Computed values

PET-MAD-S 1.6 (machine-learned potential) gives Rb₂BaCd₂Se₃S (Cm) (remark: doubtful: the cell and its end members may not have kept one structure) a Rb₂BaCd₂Se₄–Rb₂BaCd₂S₄ mixing energy (C2/m endmembers as reference) of 6.424 meV per atom.